First-principles data

Experiment gives unstrained HfO2 (tetragonal, P42/nmc) a density of 10.01 g/cm³ (theoretical density). When HfO2 [P42/nmc] (-1% uniaxial strain along [001]) is calculated with DFT-PBEsol, the lattice constant a is 3.556 Å, the lattice constant c is 5.080 Å, the crystallographic density D_x is 10.88 g/cm^3, the mean nearest-neighbor separation is 2.061 Å, the min. O–1NN distance is 2.061 Å and the longest O bond length in the first coordination shell is 2.061 Å.